Simulation summary

r2SCAN ΔSCF on r2SCAN+rVV10 geometries run on Mo(110), with half a layer of O in threefold hollows (2×1), surface Mo atom (bonded to H, O and 10 Mo, and to S of the adsorbate; 1.1 Å below the adsorbate-free surface's top heavy atom) beside reacted MeSH (split into CH3S (on Mo) and H (on Mo)), coverage 0.89 per nm² (remark: its lab check passed, but had no case like this; other products may be lower) finished: Mo 3d5/2 binding energy (referenced to the Fermi level, calibrated to one measured line) = 228.18 eV, binding energy offset of the molybdenum 3d5/2 photoemission peak from the substrate's own peak = 0.28 eV, Mo 3d5/2 XPS shift due to initial-state effects, measured from the substrate's own peak = 0.39 eV, final-state contribution to the Mo 3d5/2 core-level shift relative to the substrate peak = -0.11 eV